{"formula": "tetragonal RbK2ZnH5", "sg": "I4/mcm, no. 140", "xc": "HSE06", "calculated least direct gap [eV]": 4.55, "calculated band gap with spin-orbit coupling [eV]": 4.50}
{"formula": "rhombohedral TlYS2", "sg": "R-3m, no. 166", "xc": "HSE06", "calculated band gap [eV]": 2.05}
{"formula": "monoclinic K2Rh2NpSe6", "sg": "C2/m, no. 12", "xc": "r2SCAN+rVV10", "volume [Å³ per atom]": 25.6}
{"formula": "orthorhombic CaYCuTe3", "sg": "Cmcm, no. 63", "xc": "r2SCAN+rVV10", "field gradient Vzz (Cu) [×10²¹ V/m²]": 0.79, "field gradient's asymmetry (Cu)": 0.45, "quadrupole coupling size (Cu) [MHz]": 4.19, "highest NQR line (Cu) [MHz]": 2.16}
{"formula": "tetragonal K8BaSe6", "sg": "I-42m, no. 121", "xc": "r2SCAN+rVV10", "nearest neighbours (Se–Se) [Å]": 2.80, "nearest neighbours (Ba–Se) [Å]": 3.15, "nearest neighbours (K–Se) [Å]": 3.33}
{"formula": "C10H14CdN8O2", "sg": "P-1", "xc": "r2SCAN+rVV10", "elastic constant (C44) [GPa]": 5.0, "elastic constant (C55) [GPa]": 11.2, "elastic constant (C66) [GPa]": 4.9, "elastic constant (C14) [GPa]": 2.9, "elastic constant (C15) [GPa]": 1.4, "elastic constant (C16) [GPa]": -2.5}
{"formula": "orthorhombic Ti3IrN", "sg": "Cmcm, no. 63", "case": "193Ir Mössbauer spectrum", "xc": "r2SCAN", "isomer shift against Ir metal (Ir) [mm/s]": 2.02}
{"formula": "Ca2ScPt4Ge3", "sg": "P-4m2", "xc": "r2SCAN", "colour CIELAB (L*)": 72, "colour CIELAB (a*)": -6, "colour CIELAB (b*)": 3, "colour CIELAB (C*)": 6}
{"formula": "Mg2Al17", "sg": "R-3m", "xc": "r2SCAN", "mean Bader basin volume (Mg) [Å³]": 8.3, "mean Bader basin volume (Al) [Å³]": 18.9}
{"formula": "orthorhombic La2NI2F", "sg": "Ibam, no. 72", "xc": "r2SCAN+rVV10", "electron mass (along a) [m_e]": 0.54, "electron mass (along c) [m_e]": 0.55, "electron mass (along b) [m_e]": 4.1}
{"formula": "monoclinic TlOsTaO6", "sg": "Cm, no. 8", "xc": "r2SCAN", "magnetic moment [μB per atom]": 0.00}
{"formula": "Pd3PtBi4", "sg": "Cm", "xc": "r2SCAN", "plasma frequency [eV]": 4.90, "rms Fermi velocity [×10⁵ m/s]": 6.92, "resistivity times mean free path [×10⁻¹⁶ Ω m²]": 15.1, "lowest plasma frequency [eV]": 4.46, "highest plasma frequency [eV]": 5.22, "resistivity times mean free path along best axis [×10⁻¹⁶ Ω m²]": 13.5}